DFT results

r2SCAN+rVV10 predicts that the clean Ir(111) surface after uptake of 11.8 O atoms/nm² (0.76 nm² slab cell) (remark: a rebuilt layer, which a real surface needn't reach; from a provisional projection) has a mean O-Ir ICOHP for added O bonded to 3 Ir of -3.36 eV and an avg. O-Ir bond order from ICOBI, added O on 3 Ir of 0.43.